Computed values

crystal & symmetry & case & theory & remark & result \\
\hline
Ni₂Ge₃ & C2/c & - & PBEsol & - & density of electronic states g(E) within roughly 0.2 eV on either side of the Fermi level 0.364 states/eV per atom \\
Ni3Cu3Sn2 & Pmmm & - & TM & - & density of electronic states g(E) within roughly 0.2 eV on either side of the Fermi level 0.535 states/eV per atom \\
VMo₈ & I4/mmm & - & LDA & - & volume per atom 15 Å3/atom \\
Mg2TeCl2 & P-3m1 & - & r²SCAN+rVV10 & - & volume per atom 24 Å3/atom \\
YScAu2Cd2 & P4/mmm & - & r2SCAN & - & calculated bandgap 0.0 eV \\
VSnS₃Se & Ima2 & under biaxial strain of +2% in the (001) plane, other dimensions fixed & PBEsol & - & avg. NN distance r_NN 2.405 angstrom; minimum distance from Se to its nearest neighbors 2.537 angstrom; d_max from Se to its first coordination shell 2.932 angstrom \\
Cd2SnO4 & C2/m & - & r2SCAN & - & directionally averaged hole effective mass (harmonic mean) 1.604 mₑ \\
ZnAuSb & P6₃mc & - & rMS-RPBEl & - & calculated bandgap 0.0 eV \\
gamma′-TiCo₃ & - & +0.8% uniaxial strain parallel to [111] & r2SCAN & doubtful & net magnetization 0.7 Bohr magnetons per atom \\
C₂H₉N₄O₄As & Cc & at p = 1 GPa & HSE06+D3(BJ) & - & calculated bandgap 6.4 eV \\
YMoN3 & Ama2 & - & PBEsol & doubtful & CBM effective mass 0.65 mₑ \\
SrPd₂Si₂ & P4/nmm & - & PBEsol+U & - & volume per atom 18 Å3/atom \\